Computed values

Q: What does hybrid DFT (HSE06) give for Mg3ZnTe4 [I-42m]?
A: The calculated minimum direct energy gap is 2.94 eV and the bandgap calculated with spin–orbit coupling (SOC) is 2.65 eV.

Q: What does hybrid DFT (HSE06) give for monoclinic Ba₂Zn₂ClF₇ [P2₁/m]?
A: The calculated minimum direct energy gap is 6.39 eV.